According to mBEEF, a magnesium dopant on an indium site (Mg_{In}) (next to 4 In and 8 Zr) in Zr₅In₃ in Cmmm, orthorhombic (with 8.33% magnesium) has a near-Fermi-level density of states (DOS, window half-width ≈ 0.4 eV) of 0.901 states/eV per atom.

According to DFT (PBEsol), SrBeSbH in P3m1, trigonal has a formation energy from the elements of -0.64 eV/atom.